First-principles data

Compound	Case	Theory	Remark	Result
HCO adsorbed on Mo(110) precovered with 8.9 Cl per nm²	1.12 nm² cell	optB88-vdW//rev-vdW-DF2	the same calculation in rev-vdW-DF2 missed its lab check on clean surfaces	ΔE_form with CH4, H2O and H2 gases as the energy reference 1.75 eV; ΔE_ads relative to the clean surface (positive = weaker adsorption) 1.60 eV
cyclo[C(C(C)(CH3))CHCHC(CH3)CHCH] adsorbed on Ru(0001)	-	optB88-vdW//rev-vdW-DF2	the same calculation in rev-vdW-DF2 missed its lab check	formation energy (reference species: CH4(g), H2(g)) 6.98 eV
Al(CH3CH(CH2)CH3) adsorbed on Al-terminated θ-CuAl2(001)	-	optB88-vdW//rev-vdW-DF2	the same calculation in rev-vdW-DF2 missed its lab check	ΔE_f (vs. Al(s), CH4(g), H2(g)) 2.09 eV
oxygen vacancy near the interface of (0001)-oriented Al0.25Ga0.75N with Al2O3	1.7 Å into the amorphous Al2O3 from interface 2, the N face, (000-1), of Al0.25Ga0.75N against Al2O3, at a site bonded to 3 Al, Fermi level at the VBM of Al0.25Ga0.75N, against O2 molecules	DFT-r2SCAN	one site in one model; a lower structure may be missing; not checked against measurements	formation energy of the +2 charge state 2.60 eV